Simulation summary

HSE06 run on CaMg2Ir [Cmcm], (110) surface, 11.7 Å film (remark: doubtful) finished: density of states within about 0.2 eV of the Fermi energy = 0.447 states/eV per atom
PBEsol run on PdAs₂O₆ [P3̄1m] finished: density of states within about 0.2 eV of the Fermi energy = 0.439 states/eV per atom
HSE06 run on Pd₃Cu₂(101) surface [P4/mmm], slab thickness = 10.8 Å (remark: doubtful) finished: density of states within about 0.2 eV of the Fermi energy = 0.418 states/eV per atom
r2SCAN run on La₂NiAgZn(010) surface [P2₁/m], slab thickness = 9.0 Å finished: density of states within about 0.2 eV of the Fermi energy = 0.716 states/eV per atom
HSE12 run on Sr₂Ca₂Zn₃(101̄1) surface [R3̄m], slab thickness = 8.9 Å finished: density of states within about 0.2 eV of the Fermi energy = 0.385 states/eV per atom
r2SCAN+SOC run on Zr₂CuZn₆(101̄0) surface [P3̄m1], slab thickness = 9.3 Å finished: density of states within about 0.2 eV of the Fermi energy = 0.588 states/eV per atom
PBEsol run on V₂Rh₃ [Immm] finished: density of states within about 0.2 eV of the Fermi energy = 1.053 states/eV per atom, Voigt–Reuss–Hill shear modulus = 99.62 GPa, Hill-averaged Young's modulus = 264.9 GPa, Poisson's ratio νH in the Hill approximation = 0.330, longitudinal sound speed in the polycrystalline material = 6.187 km s⁻¹, isotropic aggregate VS = 3.119 km s⁻¹
r2SCAN+rVV10 run on Sc2NiGa [P4/mmm], (110) surface, 9.1 Å film finished: density of states within about 0.2 eV of the Fermi energy = 0.757 states/eV per atom
PBEsol run on Mn₈N, slab model of the (111) surface, approximately 8 Å thick, with Ni on the outermost Mn sites finished: density of states within about 0.2 eV of the Fermi energy = 1.372 states/eV per atom, spin polarization near EF = 6.72 %, maximum spin magnetic moment on a single atom = 1.870 μ_B
HSE06 run on FeAu₄, slab model of the (101) surface, ~8 Å slab cut parallel to {551} of the cubic parent structure, with Cu occupying the outermost Au sites finished: density of states within about 0.2 eV of the Fermi energy = 0.281 states/eV per atom, spin polarization near EF = -13.65 %, maximum spin magnetic moment on a single atom = 3.429 μ_B
MS-B86bl run on HfOsAs(101̄0) surface [P6̄2m], slab thickness = 22.5 Å finished: density of states within about 0.2 eV of the Fermi energy = 0.529 states/eV per atom
optB88-vdW run on Sc2ZrPd3 [P4/mmm], (110) surface, 6.8 Å film finished: density of states within about 0.2 eV of the Fermi energy = 0.853 states/eV per atom
r2SCAN run on Zr₄NiZn₃(110) surface [P4/mmm], slab thickness = 9.2 Å finished: density of states within about 0.2 eV of the Fermi energy = 1.004 states/eV per atom
PBEsol+SOC run on L21 GdCu₂In(110) surface, slab thickness = 4.6 Å finished: density of states within about 0.2 eV of the Fermi energy = 1.290 states/eV per atom, maximum spin magnetic moment on a single atom = 6.706 μ_B, max. abs. orbital moment on a single atom = 0.243 μ_B
r2SCAN run on BaMgAu(101) surface [P4/nmm], slab thickness = 7.9 Å finished: density of states within about 0.2 eV of the Fermi energy = 0.685 states/eV per atom
r2SCAN+SOC run on MgY2S3 [I4/mmm], (001) surface, 8.2 Å film finished: density of states within about 0.2 eV of the Fermi energy = 0.530 states/eV per atom